Relaxed structures from a DFT study of Rh on Si's site at the 90° Shockley partial in Si (Fd-3m)

They can include metastable forms and reference structures, such as a clean host or a free molecule. Learned potentials proposed many of the starting structures, and made any amorphous part.

The defect in the dipole's cell (RhSi575, charge +1), relaxed in r2SCAN:
576
Lattice="18.8433 -18.9121 -0.0004 21.0148 18.9121 -0.0003 0 0 15.3992" pbc="T T T"
Si 16.442 -12.997 0.041
Si 23.077 -12.995 0.044
Si 18.659 -12.21 0.036
Si 25.253 -12.162 0.036
Si 11.925 -9.857 0.028
Si 7.476 -6.659 0.049
Si 9.706 -5.791 0.045
Si 30.715 3.356 0.049
Si 30.712 5.778 0.038
Si 32.939 6.653 0.042
Si 26.256 9.056 0.001
Si 28.495 9.854 0.03
Si 21.752 12.211 0.035
Si 17.332 13.01 0.031
Si 23.969 12.996 0.046
Si 21.001 -16.155 0.097
Si 16.535 -15.359 0.078
Si 9.696 -3.375 0.066
Si 31.766 -2.86 0.106
Si 5.067 -2.752 0.106
Si 35.332 2.747 0.084
Si 8.648 2.895 0.128
Si 4.338 3.563 0.1
Si 17.223 15.361 0.08
Si 23.866 15.356 0.088
Si 19.405 16.164 0.086
Si 37.891 -0.395 0.153
Si 2.477 0.399 0.184
Si 35.605 0.385 0.186
Si 4.735 -0.396 0.257
Si 31.292 -0.589 0.508
Si 9.092 0.617 0.531
Si 11.363 0.627 1.421
Si 29.048 -0.615 1.489
Si 15.75 -0.395 1.69
Si 24.649 0.408 1.736
Si 26.365 -5.929 1.848
Si 26.427 -3.592 1.819
Si 13.15 -3.475 1.822
Si 19.895 -3.541 1.833
Si 28.638 -2.901 1.8
Si 15.45 -2.742 1.818
Si 22.128 -2.737 1.828
Si 22.399 -0.386 1.776
Si 18.014 0.396 1.754
Si 18.288 2.748 1.814
Si 24.967 2.753 1.835
Si 11.777 2.911 1.78
Si 20.525 3.547 1.828
Si 27.264 3.494 1.846
Si 13.991 3.599 1.798
Si 14.051 5.939 1.838
Si 15.289 -9.841 1.926
Si 21.94 -9.848 1.917
Si 28.519 -9.8 1.866
Si 17.52 -9.058 1.915
Si 24.138 -9.042 1.908
Si 30.737 -6.791 1.864
Si 17.555 -6.693 1.875
Si 24.16 -6.698 1.871
Si 13.084 -5.857 1.877
Si 19.787 -5.903 1.869
Si 20.632 5.909 1.867
Si 27.334 5.869 1.891
Si 16.255 6.717 1.855
Si 22.865 6.697 1.878
Si 9.685 6.797 1.859
Si 16.272 9.066 1.888
Si 22.899 9.062 1.917
Si 11.905 9.808 1.866
Si 25.13 9.845 1.93
Si 18.475 9.856 1.91
Si 18.433 12.212 1.95
Si 17.679 -16.145 2.009
Si 19.883 -15.356 2.011
Si 13.084 -13.02 1.973
Si 19.776 -12.998 1.967
Si 15.31 -12.213 1.961
Si 21.977 -12.204 1.961
Si 10.812 -9.029 1.954
Si 10.827 -6.624 1.958
Si 32.914 -5.968 1.952
Si 6.32 -5.891 1.98
Si 32.845 -3.639 2.013
Si 6.244 -3.518 2.018
Si 34.979 -2.754 2.02
Si 8.467 -2.652 2.027
Si 31.95 2.658 2.015
Si 5.436 2.765 2.035
Si 34.171 3.521 2.003
Si 7.568 3.657 2.04
Si 7.505 5.989 1.968
Si 29.595 6.624 1.953
Si 29.609 9.029 1.955
Si 25.107 12.217 1.966
Si 20.635 13.003 1.962
Si 20.523 15.362 2.004
Si 22.726 16.15 2.017
Si 1.389 -0.403 2.092
Si 38.986 0.404 2.072
Si 34.602 -0.409 2.173
Si 5.806 0.418 2.203
Si 8.087 -0.315 2.39
Si 32.324 0.325 2.356
Si 12.378 -0.305 3.418
Si 28.047 0.313 3.474
Si 25.754 -0.395 3.622
Si 14.675 0.407 3.592
Si 29.646 -3.746 3.744
Si 25.424 -2.74 3.734
Si 12.027 -2.648 3.739
Si 19.081 -0.397 3.694
Si 21.334 0.409 3.706
Si 14.999 2.752 3.717
Si 17.22 3.546 3.741
Si 10.773 3.756 3.731
Si 18.634 -9.842 3.846
Si 25.223 -9.826 3.838
Si 14.165 -9.05 3.847
Si 20.849 -9.05 3.837
Si 27.421 -9.05 3.792
Si 14.196 -6.669 3.807
Si 20.882 -6.689 3.799
Si 27.424 -6.73 3.777
Si 29.645 -6.05 3.775
Si 16.449 -5.903 3.795
Si 23.097 -5.887 3.79
Si 16.55 -3.539 3.751
Si 23.203 -3.529 3.754
Si 18.809 -2.751 3.753
Si 28.397 2.659 3.755
Si 21.609 2.762 3.756
Si 23.869 3.549 3.763
Si 17.319 5.907 3.781
Si 23.971 5.913 3.803
Si 10.778 6.061 3.773
Si 12.998 6.739 3.77
Si 19.538 6.698 3.795
Si 26.224 6.681 3.818
Si 13.001 9.058 3.792
Si 19.568 9.058 3.833
Si 15.199 9.839 3.826
Si 21.785 9.848 3.846
Si 20.999 -16.154 3.944
Si 16.552 -15.35 3.93
Si 16.449 -12.988 3.891
Si 23.077 -12.994 3.893
Si 18.666 -12.204 3.886
Si 25.253 -12.161 3.886
Si 11.927 -9.851 3.879
Si 7.476 -6.659 3.9
Si 9.706 -5.791 3.895
Si 9.696 -3.374 3.917
Si 35.352 2.76 3.939
Si 30.727 3.385 3.907
Si 4.338 3.563 3.948
Si 30.715 5.797 3.892
Si 32.946 6.663 3.894
Si 26.254 9.06 3.854
Si 28.496 9.853 3.881
Si 15.166 12.171 3.868
Si 21.75 12.211 3.883
Si 17.343 13.003 3.883
Si 23.968 12.995 3.895
Si 17.236 15.356 3.932
Si 23.865 15.357 3.935
Si 19.418 16.162 3.939
Si 31.775 -2.88 3.955
Si 5.066 -2.752 3.954
Si 37.944 -0.393 4.017
Si 2.474 0.399 4.022
Si 8.646 2.893 3.978
Si 4.733 -0.396 4.099
Si 35.689 0.406 4.066
Si 31.331 -0.604 4.342
Si 9.089 0.616 4.382
Si 29.081 -0.61 5.321
Si 11.361 0.626 5.273
Si 15.749 -0.395 5.545
Si 28.655 -2.895 5.648
Si 22.429 -0.384 5.62
Si 18.012 0.397 5.614
Si 24.695 0.404 5.574
Si 11.776 2.909 5.631
Si 28.519 -9.798 5.715
Si 30.737 -6.784 5.711
Si 17.558 -6.69 5.725
Si 24.166 -6.692 5.72
Si 13.084 -5.856 5.728
Si 19.791 -5.9 5.719
Si 26.372 -5.921 5.697
Si 26.439 -3.582 5.664
Si 13.149 -3.475 5.674
Si 19.902 -3.538 5.681
Si 15.449 -2.742 5.67
Si 22.138 -2.734 5.674
Si 18.286 2.749 5.667
Si 24.98 2.751 5.681
Si 20.523 3.548 5.684
Si 27.279 3.485 5.687
Si 13.99 3.598 5.651
Si 14.051 5.938 5.694
Si 20.631 5.91 5.72
Si 27.34 5.864 5.737
Si 16.256 6.713 5.714
Si 22.864 6.698 5.732
Si 9.685 6.798 5.709
Si 11.904 9.813 5.713
Si 13.089 -13.015 5.824
Si 19.781 -12.993 5.818
Si 15.315 -12.209 5.812
Si 21.981 -12.2 5.812
Si 15.292 -9.838 5.776
Si 21.944 -9.843 5.768
Si 17.523 -9.055 5.766
Si 10.813 -9.028 5.806
Si 24.142 -9.037 5.758
Si 10.827 -6.623 5.809
Si 32.922 -5.979 5.8
Si 6.318 -5.889 5.829
Si 7.504 5.99 5.818
Si 29.599 6.625 5.81
Si 29.61 9.03 5.808
Si 16.274 9.061 5.756
Si 22.897 9.063 5.769
Si 25.129 9.846 5.782
Si 18.477 9.853 5.763
Si 18.439 12.207 5.803
Si 25.105 12.219 5.817
Si 20.641 13.001 5.815
Si 17.691 -16.141 5.863
Si 19.892 -15.351 5.863
Si 32.859 -3.652 5.86
Si 6.242 -3.516 5.868
Si 34.992 -2.758 5.867
Si 8.465 -2.651 5.877
Si 1.417 -0.401 5.945
Si 39.031 0.413 5.929
Si 31.96 2.661 5.862
Si 5.433 2.765 5.885
Si 34.181 3.526 5.854
Si 7.566 3.658 5.89
Si 20.53 15.358 5.857
Si 22.733 16.15 5.868
Si 34.638 -0.409 6.013
Si 5.798 0.417 6.053
Si 8.081 -0.314 6.24
Si 32.364 0.327 6.175
Si 12.375 -0.307 7.268
Si 28.094 0.319 7.334
Si 14.669 0.405 7.443
Si 19.102 -0.397 7.546
Si 25.792 -0.393 7.473
Si 27.424 -9.044 7.641
Si 20.887 -6.686 7.648
Si 27.429 -6.724 7.626
Si 29.649 -6.041 7.625
Si 16.451 -5.903 7.645
Si 23.102 -5.883 7.64
Si 29.663 -3.738 7.594
Si 16.555 -3.538 7.602
Si 23.211 -3.524 7.601
Si 18.817 -2.749 7.602
Si 25.433 -2.734 7.58
Si 12.024 -2.649 7.59
Si 21.367 0.404 7.558
Si 14.998 2.75 7.568
Si 28.412 2.664 7.604
Si 21.618 2.759 7.606
Si 17.219 3.543 7.594
Si 23.88 3.54 7.614
Si 10.772 3.759 7.581
Si 17.321 5.902 7.635
Si 10.777 6.065 7.624
Si 12.996 6.749 7.622
Si 19.538 6.699 7.647
Si 12.997 9.072 7.646
Si 16.453 -12.987 7.742
Si 23.079 -12.992 7.745
Si 18.669 -12.202 7.737
Si 25.255 -12.158 7.737
Si 11.929 -9.853 7.73
Si 18.637 -9.839 7.696
Si 25.225 -9.823 7.688
Si 14.166 -9.051 7.697
Si 20.852 -9.047 7.688
Si 7.474 -6.656 7.749
Si 14.197 -6.669 7.657
Si 9.705 -5.79 7.745
Si 30.722 5.785 7.745
Si 23.975 5.907 7.654
Si 26.229 6.672 7.667
Si 32.948 6.66 7.746
Si 19.569 9.06 7.686
Si 26.256 9.055 7.703
Si 21.786 9.85 7.698
Si 15.192 9.859 7.687
Si 28.494 9.858 7.73
Si 15.155 12.2 7.741
Si 21.752 12.212 7.737
Si 17.345 13.001 7.732
Si 23.969 12.997 7.747
Si 21.001 -16.153 7.799
Si 16.556 -15.348 7.782
Si 9.694 -3.374 7.767
Si 31.8 -2.888 7.798
Si 5.066 -2.751 7.806
Si 35.36 2.759 7.789
Si 8.646 2.896 7.828
Si 30.744 3.366 7.769
Si 4.339 3.565 7.801
Si 17.24 15.349 7.782
Si 23.866 15.358 7.79
Si 19.422 16.161 7.788
Si 37.971 -0.391 7.856
Si 2.475 0.401 7.887
Si 35.732 0.41 7.898
Si 4.733 -0.395 7.958
Si 31.418 -0.603 8.158
Si 9.086 0.617 8.231
Si 11.358 0.626 9.122
Si 29.175 -0.608 9.173
Si 15.749 -0.396 9.391
Si 24.75 0.391 9.444
Si 26.378 -5.913 9.545
Si 26.451 -3.573 9.508
Si 13.149 -3.476 9.523
Si 19.908 -3.539 9.531
Si 28.666 -2.878 9.496
Si 15.45 -2.742 9.519
Si 22.147 -2.735 9.525
Si 22.463 -0.388 9.481
Si 18.013 0.396 9.457
Si 18.289 2.747 9.515
Si 24.993 2.744 9.535
Si 11.774 2.909 9.481
Si 20.526 3.548 9.53
Si 27.289 3.475 9.541
Si 13.989 3.598 9.499
Si 14.051 5.938 9.541
Si 15.289 -9.845 9.626
Si 21.946 -9.842 9.618
Si 28.521 -9.788 9.567
Si 17.521 -9.058 9.616
Si 24.144 -9.034 9.608
Si 30.736 -6.758 9.572
Si 17.559 -6.693 9.575
Si 24.171 -6.687 9.569
Si 13.084 -5.856 9.577
Si 19.792 -5.901 9.568
Si 20.632 5.91 9.569
Si 27.344 5.858 9.588
Si 16.255 6.713 9.563
Si 22.866 6.697 9.58
Si 9.686 6.806 9.56
Si 16.274 9.061 9.604
Si 22.899 9.063 9.619
Si 11.903 9.833 9.568
Si 25.131 9.845 9.631
Si 18.476 9.856 9.614
Si 17.685 -16.144 9.718
Si 19.887 -15.353 9.716
Si 13.084 -13.035 9.673
Si 19.78 -12.994 9.67
Si 15.309 -12.219 9.661
Si 21.981 -12.199 9.663
Si 10.814 -9.028 9.655
Si 10.827 -6.623 9.658
Si 6.319 -5.889 9.681
Si 32.906 -5.917 9.672
Si 6.243 -3.516 9.719
Si 34.991 -2.763 9.708
Si 8.465 -2.651 9.728
Si 31.966 2.576 9.718
Si 5.437 2.767 9.736
Si 34.17 3.497 9.704
Si 7.568 3.661 9.741
Si 7.507 5.994 9.668
Si 29.598 6.632 9.651
Si 29.609 9.034 9.654
Si 18.436 12.211 9.657
Si 25.106 12.217 9.667
Si 20.638 13.003 9.667
Si 20.526 15.361 9.712
Si 22.729 16.152 9.722
Si 32.819 -3.572 9.774
Si 1.401 -0.4 9.807
Si 34.695 -0.413 9.828
Si 39.004 0.407 9.8
Si 5.802 0.419 9.906
Si 8.083 -0.314 10.091
Si 32.434 0.208 10.051
Si 12.376 -0.307 11.116
Si 28.244 0.294 11.237
Si 25.879 -0.414 11.342
Si 14.671 0.406 11.29
Si 16.555 -3.54 11.449
Si 18.816 -2.751 11.449
Si 25.453 -2.745 11.438
Si 12.025 -2.648 11.439
Si 19.094 -0.399 11.386
Si 21.354 0.406 11.392
Si 14.998 2.75 11.416
Si 17.22 3.543 11.441
Si 10.773 3.759 11.431
Si 18.633 -9.844 11.546
Si 25.233 -9.811 11.538
Si 14.166 -9.051 11.546
Si 20.849 -9.05 11.537
Si 27.433 -9.021 11.491
Si 14.198 -6.669 11.506
Si 20.887 -6.688 11.497
Si 27.444 -6.694 11.478
Si 29.66 -5.973 11.479
Si 16.451 -5.903 11.494
Si 23.103 -5.885 11.489
Si 29.688 -3.646 11.463
Si 23.221 -3.525 11.453
Si 28.429 2.66 11.46
Si 21.618 2.759 11.452
Si 23.88 3.543 11.458
Si 17.322 5.902 11.483
Si 23.975 5.908 11.5
Si 10.777 6.064 11.472
Si 12.996 6.746 11.469
Si 19.538 6.7 11.495
Si 26.229 6.674 11.513
Si 12.997 9.068 11.49
Si 19.569 9.06 11.535
Si 21.786 9.849 11.547
Si 15.19 9.857 11.53
Si 21.003 -16.151 11.649
Si 16.541 -15.358 11.635
Si 16.445 -12.996 11.593
Si 23.083 -12.988 11.594
Si 18.662 -12.207 11.587
Si 25.259 -12.15 11.586
Si 11.93 -9.852 11.578
Si 7.475 -6.659 11.6
Si 9.706 -5.791 11.595
Si 9.695 -3.374 11.616
Si 31.737 -2.548 11.637
Si 35.344 2.74 11.643
Si 30.74 3.389 11.585
Si 30.722 5.799 11.58
Si 32.948 6.661 11.59
Si 26.257 9.055 11.551
Si 28.496 9.854 11.58
Si 15.152 12.197 11.577
Si 21.752 12.212 11.587
Si 17.337 13.007 11.586
Si 23.969 12.996 11.597
Si 17.23 15.358 11.634
Si 23.866 15.357 11.64
Si 19.412 16.162 11.643
Si 5.066 -2.751 11.657
Si 37.927 -0.395 11.734
Si 2.476 0.401 11.738
Si 8.647 2.895 11.678
Si 4.341 3.568 11.65
Si 4.734 -0.395 11.807
Si 35.661 0.383 11.789
Rh 31.014 -0.354 11.852
Si 9.089 0.617 12.082
Si 11.361 0.627 12.971
Si 29.073 -0.624 13.243
Si 15.749 -0.396 13.239
Si 22.442 -0.387 13.306
Si 18.012 0.395 13.303
Si 24.717 0.395 13.253
Si 11.776 2.91 13.33
Si 13.99 3.598 13.348
Si 28.52 -9.79 13.412
Si 30.73 -6.767 13.403
Si 17.556 -6.697 13.424
Si 24.157 -6.704 13.421
Si 13.084 -5.857 13.426
Si 19.789 -5.903 13.417
Si 26.359 -5.936 13.402
Si 26.42 -3.607 13.384
Si 13.15 -3.476 13.371
Si 19.905 -3.541 13.378
Si 28.617 -2.898 13.384
Si 15.45 -2.742 13.367
Si 22.143 -2.736 13.37
Si 18.288 2.746 13.363
Si 24.987 2.745 13.377
Si 20.525 3.548 13.377
Si 27.284 3.48 13.385
Si 14.051 5.938 13.389
Si 20.633 5.909 13.417
Si 27.341 5.86 13.434
Si 16.255 6.714 13.41
Si 22.866 6.698 13.427
Si 9.685 6.805 13.407
Si 16.273 9.061 13.449
Si 11.902 9.827 13.408
Si 13.067 -13.048 13.522
Si 19.777 -12.998 13.518
Si 15.297 -12.228 13.51
Si 21.976 -12.205 13.512
Si 15.283 -9.852 13.475
Si 21.94 -9.85 13.467
Si 17.516 -9.063 13.465
Si 10.813 -9.03 13.504
Si 24.135 -9.045 13.458
Si 10.827 -6.625 13.507
Si 6.319 -5.889 13.53
Si 32.883 -5.896 13.474
Si 32.797 -3.537 13.506
Si 31.901 2.592 13.536
Si 34.137 3.481 13.548
Si 7.506 5.993 13.517
Si 29.6 6.622 13.501
Si 29.61 9.028 13.505
Si 22.899 9.063 13.467
Si 25.131 9.845 13.479
Si 18.475 9.857 13.463
Si 18.435 12.213 13.505
Si 25.106 12.217 13.516
Si 20.636 13.002 13.516
Si 17.683 -16.147 13.565
Si 19.884 -15.355 13.564
Si 6.244 -3.517 13.568
Si 34.969 -2.754 13.563
Si 8.466 -2.651 13.577
Si 39.005 0.405 13.647
Si 5.437 2.767 13.586
Si 7.568 3.66 13.589
Si 20.525 15.36 13.56
Si 22.727 16.15 13.571
Si 1.401 -0.402 13.655
Si 34.483 -0.435 13.687
Si 32.096 0.189 13.77
Si 5.803 0.419 13.755
Si 8.085 -0.314 13.941
Si 12.377 -0.306 14.965
Si 27.966 0.326 15.084
Si 14.672 0.406 15.139
Si 19.093 -0.398 15.233
Si 25.706 -0.401 15.201
Si 21.353 0.406 15.237
Si 27.42 -9.051 15.343
Si 20.879 -6.694 15.348
Si 27.423 -6.734 15.329
Si 29.644 -6.058 15.331
Si 16.45 -5.904 15.343
Si 23.092 -5.892 15.34
Si 29.647 -3.759 15.305
Si 16.554 -3.54 15.298
Si 23.192 -3.535 15.308
Si 18.816 -2.751 15.298
Si 25.408 -2.748 15.291
Si 12.026 -2.648 15.288
Si 28.377 2.659 15.322
Si 14.999 2.75 15.265
Si 21.615 2.759 15.3
Si 17.221 3.542 15.29
Si 23.877 3.544 15.304
Si 10.774 3.76 15.28
Si 17.322 5.901 15.33
Si 23.974 5.908 15.348
Si 10.778 6.066 15.32
Si 12.997 6.748 15.316
Si 19.539 6.698 15.344
Si 12.997 9.07 15.335
Si 18.63 -9.847 15.395
Si 25.222 -9.828 15.388
Si 14.163 -9.054 15.395
Si 20.846 -9.054 15.386
Si 14.196 -6.671 15.356
Si 26.227 6.675 15.362
Si 19.569 9.059 15.383
Si 21.786 9.849 15.395
Si 15.186 9.871 15.365
Si 15.142 12.217 15.396
